First-principles data

Task: estimate the RPBE result for diffusion of the N self-interstitial along the (10-12) twin boundary in WC-type TaN (remark: not checked against measurements).
Answer: defect segregation energy with respect to bulk TaN (negative = bound) -4.68 eV